{"compound": "BiSbOS2", "space_group": "Cmc21", "method": "PBEsol", "hole effective mass (harmonic mean over directions) [m_e]": 0.453}
{"compound": "SnS2", "space_group": "R-3m", "system": "+0.5% biaxial strain in the (10-10) plane", "method": "PET-MAD-S 1.6+D3(BJ) (machine-learned potential)", "strain energy per atom [meV per atom]": 0.305, "average in-plane normal stress (+ tensile, − compressive) [GPa]": 0.409}
{"compound": "Ni17La2", "space_group": "R-3m", "system": "constrained to the La2Fe17 lattice", "method": "PBEsol", "N(E) within ~0.4 eV of EF [states/eV per atom]": 1.484, "spin polarisation near the Fermi level [%]": -45.74, "maximum site-projected spin moment [Bohr magnetons]": 0.495}
{"compound": "CrHf2", "space_group": "C2/m", "method": "HSE06", "ΔEf [eV atom⁻¹]": 0.46}
{"compound": "Al4In2CdLa", "space_group": "P4/mmm", "method": "HSE06", "N(E) within ~0.2 eV of EF [states/eV per atom]": 0.297}
{"compound": "Bi3O4At", "space_group": "P4/mmm", "method": "MGGAC", "electron effective mass m* [m_e]": 0.21}
{"compound": "AuNiAg2", "space_group": "P4/mmm", "system": "under an applied pressure of 6 GPa", "method": "HISS+SOC", "V/N [Å^3/atom]": 15.0}
{"compound": "Nb3Ir2", "space_group": "P4/mmm", "method": "LDA", "N(E) within ~0.2 eV of EF [states/eV per atom]": 0.933}
{"compound": "SrO6Br2", "space_group": "C2/c", "method": "HSE06", "remark": "doubtful", "hole effective mass (harmonic mean over directions) [m_e]": 2.589}
{"compound": "ZrW3S8", "space_group": "P-6m2", "system": "constrained to the W3VS8 lattice", "method": "BEEF-vdW", "theoretical Eg [eV]": 0.00}
{"compound": "C14H14N4O4", "space_group": "P-1", "system": "(001) biaxial strain, ε = +3%", "method": "r2SCAN+D3(BJ)", "strain energy per atom [meV per atom]": 0.804, "average in-plane normal stress (+ tensile, − compressive) [GPa]": 0.461}
{"compound": "Cu2Ge", "space_group": "Pnma", "method": "WC", "N(E) within ~0.4 eV of EF [states/eV per atom]": 0.301}